Calculated properties

formula, symmetry, case, method, remark, result
NiAl, Pm-3m, Ni on Al's site paired with one Al vacancy, DFT-PBEsol, not checked against measurements; its lowest form is Ni vacancy plus 2 × Ni on Al's site, "binding energy of the complex (Ni vacancy and 2 × Ni on Al's site, isolated defects minus complex) 0.22 eV"
an isolated pair of neutral Cd and Cs atoms, -, "lowest electronic state found, relative to the separate atoms", scalar-relativistic LDA, not checked against measurements, pair potential V(r) at r = 3.75 Å -0.208 eV
Ir(CH2CHCH2)* + O* → Ir(CH2CCH2)* + OH* step on the (111) surface of Ir, -, -, r2SCAN+rVV10//rev-vdW-DF2, the same calculation in rev-vdW-DF2 missed its lab check, activation energy Ea (reference: reactants adsorbed separately) 1.85 eV
*CH3NHCH → *CH3NHC + *H over Mo(110), -, -, harmonic transition-state theory on r2SCAN+rVV10//rev-vdW-DF2, the same calculation in rev-vdW-DF2 missed its lab check on barriers, "log10 of the forward rate coefficient in s⁻¹ at 200 °C 10.4; log10 of the forward rate coefficient in s⁻¹ at 300 °C 10.9; log10 of the forward rate coefficient in s⁻¹ at 400 °C 11.2; log10 of the reverse rate coefficient in s⁻¹ per surface site at 300 °C, for unit coverages of the reacting species 4.6"
"thermal RhSi ALD (first pulse: Rh(CH2CHCH2)(CO)2, second pulse: SiH3N(CH3)2, substrate: Si-terminated RhSi(011), prototype: MnP, axes: b < a < c)", -, "doses: 10 Pa for 2 s then 100 Pa for 10 s, with 5 s purges", a mean-field microkinetic model on RPBE//rev-vdW-DF2 (worse than guessing on published processes), "this model missed its lab check; growth from the precursor alone may be false; the model has no sink for the precursor's carbon, so any that stays limits growth", ALD window start temperature (temperature scan 50 to 400 °C) 150 °C
the gas-phase dissociation AlMeCl2⁻ → AlCl2 + CH3⁻, -, -, ωB97M-V//ωB97X-D3(BJ), not checked against measurements, reaction energy for dissociation at 0 K 4.30 eV
amorphous indium-zinc oxide (5:1 In:Zn), -, "In atom (bonded to 6 O; 3.92 Å from the defect) at interstitial H (charge -1; as H on metal; nearest metals In at 1.9 Å, In at 2.3 Å, Zn at 2.6 Å, Zn at 2.9 Å and In at 3.2 Å)", HSE06 on r2SCAN geometries, "such values missed their lab check, which had only other elements; a learned potential made the glass; usually not the lowest form at this charge", ¹¹⁵In C_Q -285 MHz
"SiO2(101) (α-cristobalite, single SiOH: 4.9 nm⁻²)", -, "surface O atom (bonded to H and Si, and to Hf of the adsorbate; level with the adsorbate-free surface's top heavy atom) beside intact adsorbed Hf(OEt)4, at a coverage of 0.61/nm²", r2SCAN on r2SCAN+rVV10 geometries, "at best metastable, as a reacted form is lower", "net Bader charge of the oxygen atom in the ground state -1.50 e; final-state Bader charge of O, including the core-hole charge -0.91 e"
reaction CuCl* + Al* → AlCl* + Cu* on Al-terminated θ-CuAl2(001) precovered with 15.7 Al per nm², -, slab area 1.46 × 10⁻¹⁴ cm² per cell, r2SCAN+rVV10//rev-vdW-DF2, this method puts whole depositions too far uphill; the surface itself rearranges; an adsorbed state may be short-lived; it may split as it lands, ΔrE for separately adsorbed species -0.53 eV
a-In2O3, -, "In atom (with a share of the trapped electrons; neighbours O at 2.07, 2.12, 2.20, 2.39 and 2.51 Å; nearest metal In at 2.87 Å; 1.84 Å from the defect) at an O vacancy (charge 0; the missing O was bonded to 4 In; nearest metals In at 1.6 Å, In at 1.8 Å, In at 2.2 Å, In at 2.5 Å and In at 3.6 Å)", r2SCAN ΔSCF, not checked against measurements; a learned potential made the glass, In 3d BE shift vs. mean In BE of the defect-free film -0.24 eV
the gas-phase dissociation CH2SH → HSCH + H, -, parent molecule: sulfanylmethyl radical, B2GP-PLYP-D3(BJ)//ωB97X-D3(BJ), not checked against measurements, bond dissociation energy at 0 K 3.76 eV
elementary step RuO(CH2CHCH2)* + * → RuO* + CH2CHCH2* on Ru(0001), -, -, harmonic transition-state theory on RPBE//rev-vdW-DF2, -, "log10 of the forward rate coefficient in s⁻¹ at 200 °C 4.3; log10 of the forward rate coefficient in s⁻¹ at 300 °C 5.8; log10 of the forward rate coefficient in s⁻¹ at 400 °C 6.9; log10 of the reverse rate coefficient in s⁻¹ per surface site at 300 °C, for unit coverages of the reacting species 5.3"
gas-phase dissociation AlMe2(NMe3) → AlMe(NMe3) + CH3, -, -, B2GP-PLYP-D3(BJ)//ωB97X-D3(BJ), not checked against measurements, bond dissociation energy at 0 K 2.30 eV
F_O defect in a-In-Ga-Zn-O with a cation ratio of In:Ga:Zn = 2:1:2, -, "EF = E_CBM, μ referenced to ½F2 and ½O2", DFT-r2SCAN, "a learned potential made the glass; not checked against measurements; some sites trap no further electrons; some of its traps are shallow in r2SCAN, and may ionise in a larger cell", "root-mean-square deviation of the formation energy from its site average, charge -1 0.48 eV"
4H-SiC, P6_3mc, "interstitial Fe atom, overall spin moment 2 μB when the defect charge is +2, 3 μB when it is +1, metastable arrangement when it is +2", DFT-r2SCAN, a lower electronic state was found; such values missed their lab check, "energy released on relaxing charge state +2 from the equilibrium geometry of charge state +1 to its own 0.36 eV; Huang–Rhys S of the final charge state +2 after a vertical transition at the geometry of charge state +1 6.7; effective phonon energy ħΩ in charge state +2, along the +2/+1 configuration coordinate 47 meV; energy released on relaxing charge state +1 from the equilibrium geometry of charge state +2 to its own 0.37 eV; Huang–Rhys S of the final charge state +1 after a vertical transition at the geometry of charge state +2 6.9; effective phonon energy ħΩ in charge state +1, along the +2/+1 configuration coordinate 45 meV"
monoclinic HfO2, P21/c, "interstitial Li, charge +1, atom: Hf with 7 O at 2.10 to 2.22 Å and 1 Li at 2.60 Å, 2.6 Å from the defect", PBEsol ΔSCF on r2SCAN geometries, "such values missed their lab check, which had only other elements; the frozen core may make Hf's shifts 10 to 20% too large", Hf 4f core-level binding energy shift from the defect-free crystal 0.24 eV
amorphous Si3N4 with 4.3 NH2 and 4.3 NH per nm², -, "O atom (bonded to 2 O) of intact adsorbed O3, coverage 0.86 per nm²", r2SCAN ΔSCF on r2SCAN+rVV10 geometries, "not checked against measurements; one small patch, and a learned potential made the glass; the surface is metastable, as it has a lower form; at best metastable, as a reacted form is lower", initial-state part of the O 1s shift (relative to O bonded to 2 O in gaseous O3) -6.04 eV
θ-CuGa2, -, crystal structure from r2SCAN, LAK, -, Fermi velocity averaged over the Fermi surface 12.8 ×10⁵ m/s
Cu2O(100) with 5.6 bridging OH per nm² (a model of copper's native oxide), -, "reaction AlMe2(OiPr) → AlMe(OiPr)* + Me* (AlMe2(OiPr) = isopropoxodimethylaluminium), 1.43 nm² cell", optB88-vdW//r2SCAN+rVV10, not checked against measurements, "ΔEr for forming the adsorbed products from the non-interacting reactants, with the surface annealed -1.52 eV"
amorphous indium gallium zinc oxide with an atomic ratio of In:Ga:Zn = 5:1:3, -, "In atom (bonded to 5 O; 3.46 Å from the defect) at an O vacancy holding one H (charge +1; as H on metal; the missing O was bonded to 3 In and 1 Zn; nearest metals Zn at 1.8 Å, In at 2.2 Å, In at 2.3 Å, In at 2.5 Å and In at 3.6 Å)", DFT-r2SCAN, "such values missed their lab check, which had only other elements; a learned potential made the glass", ¹¹⁵In C_Q -327 MHz; EFG tensor asymmetry 0.39
quartz-type GeO2, -, "substitutional F impurity at the O site, charge -1, atom: O with 2 Ge at 1.73 to 1.86 Å, 2.7 Å from the defect", r2SCAN ΔSCF, such values missed their lab check, O 1s core-level binding energy shift from the defect-free crystal -1.61 eV; initial-state contribution to the O 1s core-level shift relative to the perfect crystal -1.34 eV; ΔEB(O 1s) due to final-state effects (vs. the pristine host) -0.27 eV
Si at the coincidence interface of Cu(111) with Ta-terminated trigonal Ta2N(0001), -, "one solute atom per 0.72 nm², matched at 13:9 surface cells, rotated by 13.9°, Ta2N strained by -1.2% and -1.2%", DFT-PBEsol, "the same calculation in r2SCAN missed its lab check; an idealized interface, with no sites tried inside the Ta2N; the conductor would break within itself first", "change in Griffith work of interfacial separation per solute atom (Rice-Wang, negative if embrittling), solute on the Ta2N fracture surface 0.17 eV"
reaction Ni(iPr-amd)2(g) + 2 SiH3CH3(g) → NiSi2(s) + 2 CH3CH(CH3)NCCH2(g) + 2 CH3CN(g) + 2 C2H2(g) + 9 H2(g), -, "iPr-amd: N,N'-diisopropylacetamidinate", ωB97M(2) with measured sublimation enthalpies and rev-vdW-DF2's formation energy of the solid, the same calculation in ωB97M-V missed its lab check, reaction enthalpy at 298 K 10.02 eV
Co substituting for Si at the B20 CoSi(001)/N-terminated TiN(111) coincidence interface, -, "antisite replacing Si, d = 1.8 Å from the interface plane, antisite density 1/1.15 nm⁻², coincidence cell 6:15, twist 0°, ε(TiN) = 1.5%, -2.4%", DFT-r2SCAN, "not checked against measurements; an idealized interface, with no sites tried inside the TiN; the host has moments that may be an artifact; the interface was relaxed in a higher electronic state", E_seg vs. substitutional solute in bulk CoSi (E_seg < 0: segregation favored) -0.85 eV
amorphous indium-gallium oxide (1:1 In:Ga), -, "In atom (bonded to 6 O; 2.62 Å from the defect) at interstitial H (charge +1; as a hydroxyl; nearest metals Ga at 2.4 Å, In at 2.6 Å, Ga at 2.9 Å, In at 3.0 Å and In at 3.2 Å)", HSE06 on r2SCAN geometries, "such values missed their lab check, which had only other elements; a learned potential made the glass; the sign means little, as η is near 1", ¹¹⁵In C_Q 214 MHz
amorphous indium gallium zinc oxide with an atomic ratio of In:Ga:Zn = 1:3:6, -, "O atom (of a hydroxyl; neighbours Zn at 1.98 Å (which has 4 O), In at 2.13 Å (5 O); H at 0.970 Å; 0.97 Å from the defect) at an O vacancy holding two H (charge +2; as one H on metal and a hydroxyl; the missing O was bonded to 1 Ga and 3 Zn; nearest metals Ga at 1.8 Å, Zn at 2.1 Å, Zn at 2.3 Å, Zn at 2.8 Å and Zn at 3.3 Å)", LAK on r2SCAN geometries, "such values missed their lab check; a learned potential made the glass; the structure isn't a minimum in HSE06; the sign means little, as η is near 1", nuclear quadrupole coupling constant C_Q of ¹⁷O -7.19 MHz; EFG tensor asymmetry 0.97
a free-standing (001) film of 6 cation layers cut from non-polar orthorhombic (Pbcn) Hf0.5Zr0.5O2, -, "indexed on a 5.0 × 5.7 × 5.2 Å cell, Hf and Zr in alternate planes, with 1 H2O taken up on each face per 28 Å² cell", PBEsol on r2SCAN+rVV10 geometries, the same calculation in r2SCAN+rVV10 missed its lab check, "surface energy (mean of both faces, relative to the crystal and free H2O at 0 K) 0.6 J/m2; E_ads per H2O on the clean slab (negative if exothermic) -1.716 eV"
amorphous indium gallium zinc oxide with an atomic ratio of In:Ga:Zn = 3:1:1, -, "O atom (neighbours Zn at 2.02 Å (which has 4 O), In at 2.06 Å (4 O), In at 2.22 Å (6 O), Zn at 2.22 Å (5 O); 2.63 Å from the defect) at an O vacancy holding two H (charge 0; as two H on metals; the missing O was bonded to 1 In and 3 Zn; nearest metals Zn at 1.9 Å, Zn at 2.1 Å, In at 2.1 Å, Zn at 2.8 Å and Zn at 3.3 Å)", LAK on r2SCAN geometries, such values missed their lab check; a learned potential made the glass, nuclear quadrupole coupling constant C_Q of ¹⁷O 4.91 MHz; EFG tensor asymmetry 0.30
zinc-blende AlAs, F-43m, substitutional Bi impurity at the Al site, DD-RSH-CAM, -, zero-phonon line for hole capture in charge state 0 1.19 eV; Franck–Condon shift for hole capture at charge 0 0.20 eV; average phonon energy ⟨ħω⟩ for hole trapping at a defect of charge 0 37 meV; crossing-point barrier for nonradiative multiphonon hole capture by the center in charge state 0 1.24 eV; luminescence peak if a centre of charge 0 captures a hole radiatively 0.99 eV; FWHM at 300 K of the luminescence from hole capture by a centre of charge 0 0.26 eV
amorphous In-Ga-Zn oxide (In:Ga:Zn = 5:1:6), -, "Zn atom (bonded to 4 O; 3.85 Å from the defect) at an O vacancy (charge 0; the missing O was bonded to 4 In; nearest metals In at 1.5 Å, In at 2.1 Å, In at 2.2 Å, In at 2.6 Å and Zn at 3.7 Å)", LAK on r2SCAN geometries, such values missed their lab check; a learned potential made the glass, QCC C_Q for Zn-67 19.3 MHz
an O vacancy in amorphous InGaZnO4 of low density (4.75 g/cm³), -, mean over 5 sites with 1 In + 1 Ga + 1 Zn around the O site, DFT-HSE06, a learned potential made the glass; not checked against measurements, "lowest single-hop barrier, charge +2, vacancy moving 0.66 eV"
"O-deficient, Sb-doped monoclinic HfO2 (P21/c), 18.8% of cation sites holding Sb and 4.69% of O sites empty for charge neutrality", -, "no applied stress, one SQS realization with cell contents Hf26Sb6O61", DFT-PBEsol, not checked against measurements, total energy difference with respect to the polar Pca2_1 polymorph -10.8 meV per formula unit